Calculated properties

a-HfO2 (6.7 OH/nm²), reaction Hf(NMe2)4 → HfC8H24N4(H)* (in which the surface's O-H bond parts, with what it took from the surface in brackets; Hf(NMe2)4 = tetrakis(dimethylamido)hafnium) at a full inhibitor layer of iodoethane (bound by EtI → C2H5* + I*; 1.7 per nm²), 1.19 nm² periodic slab model; optB88-vdW//r2SCAN+rVV10 (remark: not checked against measurements; one patch of a glass that a learned potential made; other bonds change too); E(adsorbed products) − E(separated reactants) -2.20 eV
Mo(110) with an adatom, reaction Mo(HCOO)2* + HCOOH(g) → Mo(HCOO)3* + 0.5 H2(g) at the added Mo atom (originally bonded to 4 Mo), 1.75 nm² cell; r2SCAN+rVV10 (remark: not checked against measurements; a state may be metastable); ligand uptake energy (negative = exothermic) -1.82 eV